A H interstitial defect in zircon-type hafnium(IV) silicate (charge 0, spin 1/2, about C2 symmetry, nucleus: O with 1 Si at 1.63 Å and 2 Hf at 2.12 to 2.26 Å, 2.49 Å from the atom with the most spin, mean of 2 alike) was studied in DD-PBE0 on HSE06 geometries (remark: this charge is never the stable one; the sign means little, as η is near 1), where its quadrupole coupling eQVzz/h of ¹⁷O equals -2.91 MHz.

Within r²SCAN on HSE06 geometries, interstitial H next to interstitial H in alpha-quartz SiO2 (P3221) (charge -1, spin 1/2, about C2 symmetry, nucleus: O with 2 Si at 1.58 to 1.69 Å, 2.61 Å from the atom with the most spin, mean of 2 alike) (remark: this charge is never the stable one) is found to have a quadrupole coupling eQVzz/h of ¹⁷O of -5.14 MHz and a net spin on the atom (in its Voronoi cell) of 0.022 electrons.

A N interstitial defect in c-diindium trioxide (charge +1, spin 1, about C1 symmetry, nucleus: O with 1 N at 1.25 Å and 2 In at 2.19 to 2.36 Å, part of the defect, 1.25 Å from the atom with the most spin) was studied in r²SCAN on HSE06 geometries, where its quadrupole coupling eQVzz/h of ¹⁷O equals -7.18 MHz and its net spin on the atom (in its Voronoi cell) equals 0.608 electrons.

Cu on the Ti site in anatase (titanium(IV) oxide) (charge +1, spin 2, about Cs symmetry, nucleus: O with 2 Ti at 1.92 Å and 1 Cu at 1.96 Å, 1.96 Å from the atom with the most spin) was studied in r²SCAN on HSE06 geometries (remark: a lower, rearranged state exists; the sign means little, as η is near 1), where its quadrupole coupling eQVzz/h of ¹⁷O equals -3.79 MHz.